Simulation summary

Formula; Space group; Case; Functional; Remark; Specific surface energy [J/m^2]
Hg3STe2 (100); Cmc21; t_film = 13.4 Å; r2SCAN+SOC; doubtful: it includes the strain energy of another functional's geometry; 0.12
IrNb3Pt2 (110); P4/mmm; t_film = 7.9 Å; PET-OMAD-S (machine-learned potential); -; 2.60
RuSnTiV (110); F-43m; t_film = 11.1 Å; MACE-MPA-0 (machine-learned potential); -; 1.74
B2CaPt6 (10-11); P6/mmm; t_film = 3.6 Å; PBEsol; -; 1.84
Ta4FeZn; P4/mcc; (101) surface, 7.8 Å film; PET-OMat-S (machine-learned potential); -; 2.34
In2La3Mg3Pd (10-10); P-62m; t_film = 13.2 Å; MACE-MPA-0 (machine-learned potential); -; 0.78
Ba2YS3; P-3m1; (11-20) surface, 12.5 Å film; r2SCAN; -; 0.79
GaTeY2 (001); Cmcm; t_film = 10.3 Å; r2SCAN+SOC; doubtful: it includes the strain energy of another functional's geometry; 1.08
MoRh (110); P4/mmm; t_film = 7.7 Å; MS0; doubtful: it includes the strain energy of another functional's geometry; 3.18
Al3Hf3PdRh2 (10-10); P-62m; t_film = 6.2 Å; r2SCAN; -; 2.25
CoS4Zr2 (010); Cm; t_film = 8.9 Å; HSE06; doubtful: it includes the strain energy of another functional's geometry; 0.69
CoGa2Ru (110); Fm-3m; t_film = 10.3 Å; LDA; -; 2.06
AgBa2LiP2 (11-20); P-6m2; t_film = 8.9 Å; PBEsol; -; 0.79
Y3GeTe2; Immm; (100) surface, 8.4 Å film; HSE06; doubtful: it includes the strain energy of another functional's geometry; 1.06
AuGaS2 (11-20); R-3m; t_film = 5.4 Å; r2SCAN+D3(BJ); doubtful: the cell's symmetry or starting geometry may have kept it from a lower structure; 0.62
Ga2Gd (11-20); P6/mmm; t_film = 6.3 Å; PBEsol; -; 1.40
MoNi2 (10-11); P6/mmm; t_film = 10.2 Å; PET-OMat-S (machine-learned potential); -; 2.51
Ca2MgPd2 (100); Immm; t_film = 10.8 Å; r2SCAN; -; 0.96
Ca2MgAg3; P-3m1; (10-10) surface, 4.3 Å film; HSE06; doubtful: it includes the strain energy of another functional's geometry; 0.70
CN3Nb2Ti2 (010); C2/m; t_film = 7.6 Å; r2SCAN; -; 2.94
Al3NiY (001); Pnma; t_film = 15.8 Å; HSEsol; doubtful: it includes the strain energy of another functional's geometry; 1.88
O12Sc6Ta (11-20); R-3; t_film = 9.2 Å; HSE06; doubtful: it includes the strain energy of another functional's geometry; 0.76
Nb2TaW3 (101); P4/mmm; t_film = 12.2 Å; vdW-DF-cx; doubtful: it includes the strain energy of another functional's geometry; 3.69
CeCrS3 (010); Pnma; t_film = 7.4 Å; PBEsol; -; 0.91